Simulation summary

Compound  Case  Method  Remark  log10 of the rate constant of the reverse reaction in s⁻¹ at 250 °C  Base-10 logarithm of the reactive sticking coefficient, 250 °C
TiN (100), bare  reaction Ru(C6H6)(chd) → Ru(chd)* + C6H6* (and then C6H6 leaves to the gas; Ru(C6H6)(chd) = (benzene)(1,3-cyclohexadiene)ruthenium), 1.16 nm² supercell, gas pressure 10 Pa  transition-state theory on r²SCAN+rVV10  this method missed its lab check on sticking probabilities; a higher saddle may lie on the way  3.4  0.0